- HgAu₂SiSTe₂Se (No. 8): LDA (remark: doubtful: it includes the strain energy of another functional's geometry) mixing energy relative to Au₂HgSiSSe₃ and Au₂HgSiSTe₃ in the Cm structure 9.734 meV/atom